Simulation summary

formula & symmetry & case & observed & functional & remark & result \\
\hline
TcWCsO5F & Imma & - & - & r²SCAN+U & - & total magnetic moment per atom 0.00 μ_B/atom \\
NiCoMnMo4B7N7Se2S6Cl6 & P3 & - & - & hybrid DFT (HSE06) & - & calculated E_gap 1.69 eV \\
V2IrO7 & P-1 & - & - & r²SCAN+rVV10 & - & mean atomic volume 16.9 Å³/atom \\
BiNb6Sb & Fmmm & (100) facet & - & DFT (r2SCAN) & - & work function Φ 3.78 eV \\
spinel Si3N4 & - & - & density 3.93 g/cm³ (γ, powder, X-ray density, X-ray diffraction); Si3N4 (α, P31c): cohesive energy 5.9124 eV per atom & DFT (r2SCAN) & - & theoretical density 4.03 g/cc; energy relative to competing phases 161 meV/atom; atomisation energy per atom 5.86 eV/atom \\
PoBr3 & P-1 & - & - & r²SCAN+rVV10 & - & calculated E_gap 1.21 eV \\
In2Ag5La & P2_1/m & - & - & DFT (r2SCAN) & - & theoretical density 8.99 g/cc; energy relative to competing phases 35 meV/atom; atomisation energy per atom 3.11 eV/atom; DOS at E_F 0.31 per eV per atom \\
GaFe2Y2Ge3 & Amm2 & - & - & DFT (r2SCAN) & - & highest magnetic moment on any atom 2.78 μ_B; magnetic polarization J 0.42 T; unsigned degree of spin polarisation at E_F 3 %; energy gain of the FM state over the most stable alternative spin configuration 5 meV per magnetic atom \\
La2NiSnS6 & P21/m & - & - & r²SCAN+rVV10 & the magnetic order is undecided & total magnetic moment per atom 0.18 μ_B/atom \\
BiNaO2 & Cc & - & - & r²SCAN+rVV10 & - & E_form -1.50 eV/atom \\
CoCaC & P4_2/mmc & - & - & a learned potential, on a structure that the potential relaxed and DFT didn't & - & volume of the MLFF-optimized structure without DFT optimization 15.87 Å³/atom; MLIP formation energy (MLIP-relaxed structure, no DFT relaxation) 0.147 eV/atom; machine-learned force field energy above the hull of competing phases (MLFF-optimised geometry, not optimised by DFT) 279 meV/atom \\
VNbO5 & Pnma & - & - & DFT (r2SCAN) & - & theoretical density 3.22 g/cc; energy relative to competing phases -35 meV/atom; atomisation energy per atom 6.33 eV/atom \\
RuBiF7 & P2_1/c & - & - & r²SCAN+rVV10 & - & calculated E_gap 0.82 eV \\
InPdMgSb3 & P2_1 & - & - & r²SCAN+rVV10 & - & theoretical density 6.75 g/cc; energy relative to competing phases 167 meV/atom; atomisation energy per atom 3.11 eV/atom; DOS at E_F 0.29 per eV per atom \\
SnZrNiO6 & P4_2nm & - & - & r²SCAN+U+rVV10 & - & E_form -2.01 eV/atom \\
WTiZrS7 & P-1 & - & - & r²SCAN+rVV10 & - & total magnetic moment per atom 0.00 μ_B/atom \\